With PBEsol, we obtain for a neutral O interstitial in La2Au3AgSi4 (P-4m2) (30-atom cell, from the pure elements) a formation energy of -2.28 eV.

With r2SCAN+rVV10, we obtain for neutral Mn on the Pd site (Mn_Pd) (site 1 of 5) in Pd14MnMg (P4/mmm, no. 123) (32-atom cell, from the pure elements) a formation energy of -1.41 eV.

With MS-B86bl, we obtain for a neutral Te vacancy in Sc3Sb2Te (P63/mmc) (48-atom cell, from the pure elements) (remark: doubtful: it includes the strain energy of another functional's geometry) a formation energy of 3.96 eV.

Calculations on neutral Pd on the Au site (Pd_Au) (next to 4 Au and 8 Pd) in Au4Pd3 (Immm, no. 71) (35-atom cell, Au-rich) with TM (remark: doubtful: it includes the strain energy of another functional's geometry) yield a formation energy of 0.48 eV.

With rSCAN, we obtain for a neutral Sn vacancy (site 2 of 3) in SnGe (P-6m2) (36-atom cell, Ge-rich) (remark: doubtful: it includes the strain energy of another functional's geometry) a formation energy of 2.22 eV.

Calculations on neutral Ne in an interstitial position (Ne_i) in SnPd2Se3 (P-3, no. 147) (36-atom cell, from the pure elements) with r2SCAN+SOC (remark: doubtful: it includes the strain energy of another functional's geometry) yield a formation energy of 1.60 eV.

Calculations on a neutral Zn vacancy (next to 2 Zn) in Sr3Zn3Al (P-1) (28-atom cell, from the pure elements) with r2SCAN+D4 yield a formation energy of 0.70 eV.

Calculations on neutral Ni on the Hf site (Ni_Hf) in Zn2NiRh4Hf (P4/mmm, no. 123) (32-atom cell, from the pure elements) with PBEsol yield a formation energy of 3.13 eV.

Calculations on neutral Pt on the Pd site (Pt_Pd) (site 1 of 2) in Pd6PtCr (P4/mmm, no. 123) (32-atom cell, from the pure elements) with r²SCAN yield a formation energy of -0.17 eV.

Calculations on a neutral vacant La site (Va_La) in Pd9ZrLa2 (P4/mmm, no. 123) (24-atom cell, from the pure elements) with PBEsol yield a formation energy of 5.21 eV.

With HSE06, we obtain for neutral La on the Cu site (La_Cu) in CuLa3 (Imm2, no. 44) (36-atom cell, La-rich) (remark: doubtful: it includes the strain energy of another functional's geometry) a formation energy of 1.22 eV.

With HSE06+D3(BJ), we obtain for a neutral Se vacancy (next to 2 Ir and 1 Ni) in IrNiSe4 (C2/m) (36-atom cell, from the pure elements) (remark: doubtful: it includes the strain energy of another functional's geometry) a formation energy of 2.21 eV.

Calculations on a neutral Co vacancy in IrCoCu2Al6 (P3m1) (40-atom cell, from the pure elements) with LDA (remark: doubtful: it includes the strain energy of another functional's geometry) yield a formation energy of 1.97 eV.

Calculations on neutral S on the Te site (S_Te) in ordered Mg0.5Cd0.5S0.5Te0.5 (Pmm2, no. 25) (32-atom cell, from the pure elements) with r2SCAN+D3(BJ)-ATM yield a formation energy of -0.98 eV.

With MS-B86bl, we obtain for a neutral vacant Sn site (Va_Sn) (site 1 of 2) in Sn2AuSb (R3m, no. 160) (28-atom cell, from the pure elements) (remark: doubtful: it includes the strain energy of another functional's geometry) a formation energy of 0.33 eV.

Calculations on a neutral vacant Ru site (Va_Ru) in RuV3 (Fm-3m, no. 225) (32-atom cell, Ru-rich) with PBEsol yield a formation energy of 4.58 eV.